First-principles data

Ba₂LaTaO₆ [No. 148], In incorporated on the Ta sublattice (In_Ta), 1/4 substitution | r2SCAN meta-GGA | lattice constant a: 6.167 Å | lattice constant c: 14.84 Å | mean distance from the doped site to its 6 nearest neighbours: 2.124 Å | change in volume per atom: 0.595 %
TiCuAl₂ [No. 8], Hf incorporated on the Ti sublattice (Hf_Ti), 1/9 substitution | r2SCAN meta-GGA | lattice constant a: 4.854 Å | lattice constant b: 2.804 Å | lattice constant c: 9.050 Å | mean distance from the doped site to its 12 nearest neighbours: 2.839 Å | change in volume per atom: 1.062 %
stannite Cu2CdSiTe4, B on the Cu site, 1 in 8 | r2SCAN meta-GGA | lattice constant a: 6.130 Å | mean distance from the doped site to its 4 nearest neighbours: 2.418 Å | change in volume per atom: 0.110 %
Y₃Sc₂Sb₃ [No. 193], Lu incorporated on the Y sublattice (Lu_Y), 1/12 substitution | r2SCAN meta-GGA | lattice constant a: 8.770 Å | lattice constant c: 6.120 Å | mean distance from the doped site to its 15 nearest neighbours: 3.533 Å | change in volume per atom: -0.441 %